{"compound": "SrZnSn5", "space_group": "P3m1, #156", "method": "DFT-r2SCAN", "net spin moment [μB per atom]": 0.00}
{"compound": "NaMgScTeO6", "space_group": "P21, #4", "method": "DFT-r2SCAN", "net spin moment [μB per atom]": 0.00}
{"compound": "Mn3P2", "space_group": "P42/nmc", "method": "r²SCAN+rVV10", "net spin moment [μB per atom]": 0.00}
{"compound": "Cr3ZnB", "space_group": "P4mm, #99", "method": "DFT-r2SCAN", "remark": "the magnetic order is undecided", "net spin moment [μB per atom]": 0.00}
{"compound": "Tb3V", "space_group": "P4/mmm", "method": "DFT-r2SCAN", "remark": "4f moments left out", "net spin moment [μB per atom]": 0.00}
{"compound": "Sr4ON2", "space_group": "Pnma, #62", "method": "DFT-r2SCAN", "net spin moment [μB per atom]": 0.00}
{"compound": "Ni2W2O9", "space_group": "Cmc21, #36", "method": "r²SCAN+U", "net spin moment [μB per atom]": 0.00}
{"compound": "BaMoSe4", "space_group": "P4/nbm, #125", "method": "DFT-r2SCAN", "net spin moment [μB per atom]": 0.00}